Relaxed structures from a DFT study of the reaction Ni(CH2CHCH2)(Cp)* → Ni(cyclo[CCHCHCHCH])(CH2CHCH2)* + H* on Ni-terminated δ-Ni2Si(100) (axes b < a < c) precovered with 4.8 I per nm²

They can include metastable forms and reference structures, such as a clean host or a free molecule. Learned potentials proposed many of the starting structures, and made any amorphous part.

A slab (I5Ni48Si24), relaxed in rev-vdW-DF2 with the first 32 atoms held:
77
Lattice="10.2355 0 0 -0.551 10.2207 0 0 0 27.5" pbc="T T F"
Ni 0.311 1.679 6
Ni 7.85 4.234 6
Ni 5.154 6.789 6
Ni 2.457 9.344 6
Ni 4.737 0.949 6.646
Ni 2.041 3.504 6.646
Ni 9.58 6.059 6.646
Ni 6.883 8.614 6.646
Si 9.008 0.055 6.872
Si 6.311 2.61 6.872
Si 3.615 5.165 6.872
Si 0.918 7.72 6.872
Si 2.542 1.332 7.232
Si -0.155 3.887 7.232
Si 7.384 6.443 7.232
Si 4.687 8.998 7.232
Ni 8.507 2.226 7.459
Ni 5.81 4.782 7.459
Ni 3.114 7.337 7.459
Ni 0.417 9.892 7.459
Ni 6.777 0.401 8.104
Ni 4.081 2.956 8.104
Ni 1.384 5.511 8.104
Ni 8.923 8.067 8.104
Ni 0.762 2.154 8.508
Ni 8.3 4.709 8.508
Ni 5.604 7.264 8.508
Ni 2.907 9.819 8.508
Ni 9.268 0.329 9.154
Ni 6.571 2.884 9.154
Ni 3.874 5.439 9.154
Ni 1.178 7.994 9.154
Si 4.987 1.22 9.315
Si 9.836 6.323 9.316
Si 7.139 8.885 9.328
Si 2.293 3.77 9.352
Si 8.742 2.464 9.78
Si 6.05 5.026 9.764
Si 3.345 7.589 9.764
Si 0.641 10.14 9.78
Ni 2.771 1.585 9.921
Ni 0.086 4.13 9.921
Ni 7.631 6.696 9.916
Ni 4.927 9.258 9.916
Ni 7.219 0.849 10.58
Ni 4.465 3.409 10.58
Ni 1.815 5.919 10.579
Ni 9.346 8.531 10.579
Ni 0.374 1.746 11.008
Ni 7.924 4.265 11.029
Ni 5.195 6.832 11.029
Ni 2.484 9.419 11.029
Ni 4.689 0.957 11.546
Ni 9.591 6.012 11.546
Ni 2.035 3.497 11.634
Ni 6.857 8.586 11.57
Si 6.288 2.572 11.985
Si 3.6 5.149 12.027
Si 0.882 7.695 11.985
Ni 5.812 4.763 12.195
Si 7.362 6.425 12.222
Ni 3.095 7.337 12.194
Si 4.672 8.975 12.222
Si 8.354 10.168 12.155
Si 2.509 1.331 12.275
Ni 8.489 2.159 12.307
Si -0.153 3.855 12.277
Ni 0.35 9.87 12.305
Ni 6.682 0.351 12.965
Ni 8.878 7.969 12.965
Ni 4.131 2.913 13.06
Ni 1.339 5.56 13.059
I 1.652 0.248 14.663
I 9.042 2.943 14.665
I 5.378 1.38 14.845
I 2.862 4.37 14.823
I -0.254 6.726 14.845
